Calculated properties

Q: What does PBEsol give for the (100) surface of RbAgO2 (space group Cmcm) (9.3 Å film)?
A: The surface energy is 0.19 J/m².